Simulation summary

the reaction Ni(cyclo[CCHCHCHCH])(NO)* → Ni(NO)* + cyclo[CCHCHCHCH]* on Ni/Si-terminated NiSi(010) (axes b < a < c) by harmonic transition-state theory on optB88-vdW//rev-vdW-DF2 (remark: the same calculation in rev-vdW-DF2 missed its lab check on barriers; an adsorbate's ring lies on the surface, and has nearly left its metal) → log10 of the forward rate constant in s⁻¹ at 200 °C 11.3, log10 of the forward rate constant in s⁻¹ at 300 °C 11.5, log10 of the forward rate constant in s⁻¹ at 400 °C 11.7
CCHCHC* → CHCHC* + C* step on the Si-terminated (10-11) surface of hexagonal MoSi2 by harmonic transition-state theory on r2SCAN+rVV10//rev-vdW-DF2 (remark: the same calculation in rev-vdW-DF2 missed its lab check on barriers) → log10 of the forward rate constant in s⁻¹ at 200 °C 0.0, log10 of the forward rate constant in s⁻¹ at 300 °C 2.4, log10 of the forward rate constant in s⁻¹ at 400 °C 4.1, log10 of the reverse rate coefficient in s⁻¹ per surface site at 300 °C, for unit coverages of the reacting species -0.4
CH3NCH2* → CH3N* + CH2* on Co/Si-terminated CoSi2(110) by harmonic transition-state theory on RPBE//rev-vdW-DF2 → log10 of the forward rate constant in s⁻¹ at 200 °C 2.4, log10 of the forward rate constant in s⁻¹ at 300 °C 4.3, log10 of the forward rate constant in s⁻¹ at 400 °C 5.6, log10 of the reverse rate coefficient in s⁻¹ per surface site at 300 °C, for unit coverages of the reacting species -2.5, log10 of the reactive sticking probability at 300 °C -4.0
reaction Ru(acac)2(CO)2* + H* → Ru(acac)(CO)2* + Hacac* on Al/Ru-terminated RuAl(110), Hacac: acetylacetone (enol), acac: acetylacetonate by harmonic transition-state theory on optB88-vdW//rev-vdW-DF2 (remark: the same calculation in rev-vdW-DF2 missed its lab check on barriers; the saddle is only one stage's, and another may be higher; DFT didn't follow the whole path) → log10(kf/s⁻¹) at 200 °C, per site at unit coverages -9.9, log10(kf/s⁻¹) at 300 °C, per site at unit coverages -5.6, log10(kf/s⁻¹) at 400 °C, per site at unit coverages -2.6, log10 of the reverse rate coefficient in s⁻¹ per surface site at 300 °C, for unit coverages of the reacting species -11.1
the reaction MoH2Cp2* + O* → MoH2(Cp)* + cyclo[CH(O)CHCHCHCH]* on Mo(110) precovered with 11.4 O per nm², 1.75 nm² cell by harmonic transition-state theory on RPBE//rev-vdW-DF2 (remark: an adsorbate's ring lies on the surface, and has nearly left its metal; the layer rearranges into a lower form than its reference; the layer has a lower arrangement that the search missed; the barrier may be far too high, as the path may not begin at the reactant's lowest pose; the barrier may be too low, as DFT didn't follow the whole path; DFT didn't follow the whole path; may be too fast, as any rise to the separated fragments isn't counted) → log10(kf/s⁻¹) at 200 °C, per site at unit coverages -6.5, log10(kf/s⁻¹) at 300 °C, per site at unit coverages -3.0, log10(kf/s⁻¹) at 400 °C, per site at unit coverages -0.6
dissociation of adsorbed cyclo[CH(SiH)CHCHCHCH] into adsorbed Cp and SiH on the Si-terminated HfSi(210) surface (lattice parameters b < c < a) by harmonic transition-state theory on r2SCAN+rVV10//rev-vdW-DF2 (remark: the same calculation in rev-vdW-DF2 missed its lab check on barriers) → log10 of the forward rate constant in s⁻¹ at 200 °C 6.1, log10 of the forward rate constant in s⁻¹ at 300 °C 7.4, log10 of the forward rate constant in s⁻¹ at 400 °C 8.3, log10 of the reverse rate coefficient in s⁻¹ per surface site at 300 °C, for unit coverages of the reacting species 4.7
W(cyclo-CCHCHCHCHCH)* → W* + cyclo-CCHCHCHCHCH* on W(110) by harmonic transition-state theory on r2SCAN+rVV10//rev-vdW-DF2 (remark: the same calculation in rev-vdW-DF2 missed its lab check on barriers; an adsorbate's ring lies on the surface, and has nearly left its metal) → log10 of the forward rate constant in s⁻¹ at 200 °C 3.1, log10 of the forward rate constant in s⁻¹ at 300 °C 4.8, log10 of the forward rate constant in s⁻¹ at 400 °C 6.1
CHC* dissociation to C2* + H* at the (100) surface of iridium by harmonic transition-state theory on RPBE//rev-vdW-DF2 → log10 of the forward rate constant in s⁻¹ at 200 °C -0.7, log10 of the forward rate constant in s⁻¹ at 300 °C 1.7, log10 of the forward rate constant in s⁻¹ at 400 °C 3.4, log10 of the reverse rate coefficient in s⁻¹ per surface site at 300 °C, for unit coverages of the reacting species 7.7
splitting of CH3NH* into co-products CH3* and NH* on the (111) face of platinum by harmonic transition-state theory on rev-vdW-DF2 (remark: this method missed its lab check on barriers) → log10 of the forward rate constant in s⁻¹ at 200 °C -4.7, log10 of the forward rate constant in s⁻¹ at 300 °C -1.6, log10 of the forward rate constant in s⁻¹ at 400 °C 0.7, log10 of the reverse rate coefficient in s⁻¹ per surface site at 300 °C, for unit coverages of the reacting species -5.1
reaction AlH(hfac)* → Al(hfac)* + H* on Al/Cu-terminated θ-CuAl2(101), hfac: hexafluoroacetylacetonate by harmonic transition-state theory on r2SCAN+rVV10//rev-vdW-DF2 (remark: the same calculation in rev-vdW-DF2 missed its lab check on barriers) → log10 of the forward rate constant in s⁻¹ at 200 °C 6.9, log10 of the forward rate constant in s⁻¹ at 300 °C 8.1, log10 of the forward rate constant in s⁻¹ at 400 °C 8.9, log10 of the reverse rate coefficient in s⁻¹ per surface site at 300 °C, for unit coverages of the reacting species 7.4
the reaction RhCl(PF3)2* → Rh(PF3)2* + Cl* on Rh(211) precovered with 5.6 Cl per nm², 1.78 nm² cell by harmonic transition-state theory on RPBE//rev-vdW-DF2 (remark: a bond is so stretched that an adsorbate may be little more than its pieces; an adsorbed state may be short-lived; it may split as it lands; the saddle has no imaginary mode on a rigid slab; may be too fast, as any rise to the separated fragments isn't counted) → log10 of the forward rate constant in s⁻¹ at 200 °C 10.9, log10 of the forward rate constant in s⁻¹ at 300 °C 11.2, log10 of the forward rate constant in s⁻¹ at 400 °C 11.4
the reaction SiH2I2* → SiHI2* + H* on Ni-terminated δ-Ni2Si(100) (axes b < a < c) precovered with 22.9 Ni per nm², 1.05 nm² cell by harmonic transition-state theory on optB88-vdW//rev-vdW-DF2 (remark: the same calculation in rev-vdW-DF2 missed its lab check on clean surfaces' barriers; it may split as it lands; the saddle is mainly another motion than the bond's breaking; further bonds break past the saddle) → log10 of the forward rate constant in s⁻¹ at 200 °C 12.1, log10 of the forward rate constant in s⁻¹ at 300 °C 12.2, log10 of the forward rate constant in s⁻¹ at 400 °C 12.3